- F$_6$Li$_2$Nb [P$\bar{3}$1m, no. 162]: SCAN+rVV10 average DOS within approximately ±0.2 eV of the Fermi level 1.442 states/eV per atom
- Mn3Co [I4/mmm]: optB88-vdW average DOS within approximately ±0.2 eV of the Fermi level 1.421 states/eV per atom
- SrMoPO2 [P4/mmm], at 12 GPa: r²SCAN average DOS within approximately ±0.2 eV of the Fermi level 0.283 states/eV per atom
- Nb2CSe2 [P-3m1]: r²SCAN average DOS within approximately ±0.2 eV of the Fermi level 0.210 states/eV per atom
- HfNi2Al5 [I4/mmm], -1.5% biaxial strain in the (001) plane: HSE06 average DOS within approximately ±0.2 eV of the Fermi level 0.210 states/eV per atom
- Mo4AlGeC2 [P-6m2]: PBEsol average DOS within approximately ±0.2 eV of the Fermi level 0.555 states/eV per atom
- Hf2TaSe4Te2 [C2/m], +2.25% shear strain between [010] and [001]: MS0 average DOS within approximately ±0.2 eV of the Fermi level 0.362 states/eV per atom
- AuNiPd$_2$ [P3m1, no. 156]: LDA average DOS within approximately ±0.2 eV of the Fermi level 1.496 states/eV per atom, average Fermi velocity 2.236 10⁵ m/s, spin polarisation near the Fermi level -60.31 %, highest spin moment of any atom 0.735 μB